First-principles data

tetragonal AgMnO₂ in No. 122
functional: r2SCAN+U
ΔHf: -1.12 eV per atom

NbS4 in P-1, no spin
functional: HSEsol
ΔHf: -0.77 eV per atom

monoclinic Cs₂SiS₃ in No. 12
functional: r2SCAN+rVV10
ΔHf: -1.35 eV per atom

Gd8O8Br3 in C2/m
functional: r2SCAN+rVV10
ΔHf: -3.13 eV per atom